Computed values

Compound, System, Theory, Remark, Result
interface between Ni3B and Ge(001), -, r2SCAN with HSE06 band edges, this method failed its lab check, electron barrier height 0.54 eV; hole barrier height 0.12 eV
NiSb gate on SiO2, -, r2SCAN, a learned potential made the glass, metal gate effective work function 4.579 eV; workfunction of the detached gate metal 4.509 eV; ideal work of separation with unrelaxed surfaces 0.058 J/m²
Fd-3m Gd2Sn2O7(110) on P-4m2 InGaAs2(100) [zincblende (110)], -, r2SCAN+rVV10 with HSE06 band edges, 4f levels left out, valence-band edge of Gd2Sn2O7 above that of InGaAs2 -2.67 eV; conduction-band edge of Gd2Sn2O7 above that of InGaAs2 1.33 eV
amorphous TaYO4 on GaSb, -, r2SCAN, a learned potential made the glass; this method failed its lab check, density of the dielectric 6.546 g cm⁻³; electronic contribution to the insulator's dielectric constant 3.909
"crystalline Hf3MoC4 gate on ZrO2, with 4.5 O/nm² at the interface", -, r2SCAN, a learned potential made the glass, workfunction of the detached gate metal 5.047 eV
Au(111)/BaO(110), -, r2SCAN+rVV10, -, interface distance d_int 2.77 Å
film of tetragonal In(001) on HfO2(100) [Pca2_1], -, r2SCAN+rVV10, -, shortest interfacial contact distance 2.41 Å; interface dipole -0.35 eV
film of cubic Ni(111) on monoclinic MoTe2(001), -, r2SCAN+rVV10, -, interfacial work of separation 1.49 J/m²; shortest interfacial contact distance 2.46 Å; contact potential difference Φ(Ni) − Φ(MoTe2) 0.35 eV
F-43m AlSb(100) on P212121 As2O5(100), -, r2SCAN+rVV10 with HSE06 band edges, -, valence-band edge of AlSb above that of As2O5 2.86 eV; conduction-band edge of AlSb above that of As2O5 0.62 eV
Pm-3n Mo3Si(111) on Pbcn W2C(101), -, r2SCAN+rVV10, -, interfacial work of separation 5.45 J/m²; shortest interfacial contact distance 2.10 Å; contact potential difference Φ(Mo3Si) − Φ(W2C) -0.28 eV
monolayer SnS2 stacked on monolayer HfS2, -, r2SCAN+rVV10 with HSE06 band edges, this method failed a lab check: barrier for holes, valence-band edge of HfS2 above that of SnS2 0.504 eV
TaN(10-11) [P-62m] on tetragonal BaO2(001), -, r2SCAN+rVV10 with HSE06 band edges, this method failed a lab check: a barrier's change between two metals on one substrate, electron barrier height 2.83 eV; hole barrier height 1.03 eV
Ni(111)/YVO4(110), -, r2SCAN+rVV10 with HSE06 band edges, -, electron barrier height 0.44 eV
interface between Mg and Ge(001), -, r2SCAN, -, areal energy density of the interface 0.16 J/m²
"(212)-oriented NiSi contact on (001)-oriented silicon, with phosphorus substituted for silicon at the interface", 1.69×10¹⁴ per cm², HSE06, a nearly equal site gives another shift; the contact is strongly strained; the reference site may not be converged; an idealized interface; the same calculation in r2SCAN failed its lab check, interface segregation energy E_seg with respect to bulk Si -0.83 eV; bulk-to-interface segregation energy ΔE_seg (NiSi bulk reference) -0.65 eV; ΔE for impurity transfer (bulk Si → bulk NiSi) -0.18 eV
I4/mcm Fe2B(101) on Fm-3m ThSe(100), -, r2SCAN+rVV10, -, interfacial work of separation 2.07 J/m²; shortest interfacial contact distance 2.43 Å; contact potential difference Φ(Fe2B) − Φ(ThSe) 1.56 eV